[LDA] InLi₂Ni [#216]: volume = 13.7 Å³ per atom